Simulation summary

HSE06 ΔSCF on r2SCAN+rVV10 geometries gives a C atom (bonded to H and 2 N; C-N 1.33 to 1.35 Å) of intact adsorbed 1,2,4-triazole on hydroxylated monoclinic ZrO2 (-111) facet with 4.5 μ-OH groups per nm² (areal coverage of 0.75 per square nanometer) (remark: its lab check passed, but had no case like this) a C 1s binding energy (referenced to the vacuum level of the adsorbate-free surface, calibrated to one measured line) of 291.45 eV.
r2SCAN on HSE06 geometries gives Rh on Zn's site in wurtzite ZnO in P63mc (charge 0, spin 3/2, about C3v symmetry, nucleus: O with 4 Zn at 1.97 to 1.99 Å, 3.21 Å from the atom with the most spin) (remark: in a test radical the isotropic part was over 25% off the all-electron value) a ¹⁷O hyperfine coupling (A_xx + A_yy + A_zz)/3 of -2.11 MHz and an electron–nuclear dipolar coupling constant T for ¹⁷O (A∥ = A_iso + 2T) of -0.59 MHz.
r2SCAN+rVV10//rev-vdW-DF2 gives the reaction Ti(N(CH3)2)2Cl2* → Ti(N(CH3)2)Cl2* + N(CH3)2* on Al-terminated Al3Ti(110) precovered with 7.1 CH3 per nm² (cell cross-section 1.4 nm^2) (remark: the same calculation in rev-vdW-DF2 missed its lab check on clean surfaces' barriers; the layer has a lower arrangement that the search missed; the layer rearranges into a higher form than its reference, and a lower one may exist; the search may have missed a lower arrangement of the layer; the layer is metastable; only an estimate, as no saddle converged) a saddle-point energy with respect to the gaseous reactant of 2.44 eV.
DFT-r2SCAN predicts that the complex formed by an interstitial hydrogen atom and tungsten substituting for hafnium in ordered Hf0.5Zr0.5O2 in No. 7 (total magnetic moment 2 μB for q = -1 and 1 μB for q = -2, metastable configuration at q = -2) (remark: the host also self-traps holes; from an extrapolated curve; such barriers missed their lab check, and real ones can be far lower) has a Marcus barrier for hole capture in charge state -2 of 1.87 eV.
r2SCAN+rVV10 gives Pt_4 adsorbed on the (2×1) O/W(110) surface with 0.50 ML O in triply coordinated sites (most stable isomer lying flat on the surface) a minimum Pt-Pt interatomic distance in the cluster of 2.43 angstrom, a shortest interatomic distance to O in the surface of 2.32 angstrom, a net Bader charge of the cluster of -1.30 e, a m_s of the cluster (Hirshfeld, net) of 0.0 Bohr magnetons and an adhesion energy relative to the free cluster frozen in its supported geometry (positive = bound) of 12.54 eV.
HSE06-D3(BJ)//r2SCAN+rVV10 gives the reaction Sn-O-H* + LaCp3 → Sn-O-La(C5H5)2* + CpH (next cycle's ligand exchange; following O-H* + SnCl4 → O-SnCl3* + HCl and then O-SnCl3* + H2O → O-SnCl2(OH)* + HCl and then O-SnCl2(OH)* + H2O → O-SnCl(OH)2* + HCl and then O-SnCl(OH)2* + H2O → O-Sn(OH)3* + HCl; the grafted Sn is bonded to one O and one OH of the surface) on α-cristobalite SiO2(101) slab with 4.9 single Si–OH groups per square nanometer of surface (slab area 1.63 nm² per cell) (remark: the starting surface has a lower form) a computed thin-slab E_g including surface states prior to reaction of 6.18 eV, a highest occupied level of the slab relative to the vacuum level before the reaction of -8.82 eV, an E_LUMO of the slab vs. vacuum (before the step) of -2.64 eV, a computed band gap E_g of the thin slab with surface states at the transition-state geometry of 3.24 eV, a computed post-reaction bandgap of the thin slab with surface states included and any volatile product desorbed of 3.83 eV and a position of the slab's highest filled level on the vacuum scale following the reaction and release of any volatile product of -6.22 eV.
rev-vdW-DF2 gives the reaction SiH4* → SiH3* + H* on Ni-terminated δ-Ni2Si(100) (axes b < a < c) precovered with 2.9 PF3 per nm² (1.05 nm² cell) (remark: not checked against measurements; the layer rearranges into a higher form than its reference, and a lower one may exist) a ΔE_r (each adsorbed species calculated separately) of -0.27 eV.
DFT-r2SCAN predicts that the complex formed by zinc substituting for aluminum and lanthanum substituting for aluminum in α-aluminum(III) oxide in No. 167 (ground-state configuration in each charge state) (remark: not checked against measurements) has a relaxation volume in charge state 0 of 22.2 Å3.
r2SCAN+rVV10 gives Pt(MeCp)Me3 adsorbed on bare monoclinic HfO2(001) (undissociated, 0.95 molecules/nm²) (remark: not checked against measurements; partly dissociated, with a bond stretched by over 18%; the surface is metastable, as it has a lower form; a bond of the surface opens) an energy of adsorption, negative when adsorption is favorable of -2.64 eV.
r2SCAN+rVV10//rev-vdW-DF2 gives the reaction acac* → CH3C(CH)O* + CH3CO* on Al-terminated NiAl(100) (acac: acetylacetonate) (remark: not checked against measurements) a ΔE_r (each adsorbed species calculated separately) of -0.61 eV.
r2SCAN-D4/SMD//B3LYP-D4 predicts that the aqueous oxidation of the Si-Ge bond of SiH2(GeH3)-GeH3 (a cluster model of SiGe) by HO2⁻ (4 further explicit waters, etchant at 1 mol/L, multistep oxidation) (remark: this method missed its lab check; the change with temperature is unreliable; ωB97M-V's barriers for Ge and SiGe are far above those from measured etch rates) has a decadic logarithm of the Eyring–Polanyi rate per bond in s⁻¹ at 80 °C with etchant at 1 mol dm⁻³ of 5.9.
HSE06-D3(BJ)//r2SCAN+rVV10 predicts that the reaction Cu* + TiF4(g) → [1 Ti in Cu's place, with 2 F adsorbed]* + CuF2(g) at a top Cu atom (originally bonded to 3 O) on bare CuO(111) (1.39 nm² cell) (remark: not checked against measurements; r2SCAN+rVV10 distorts this crystal's cell) has a conversion reaction energy of 0.95 eV.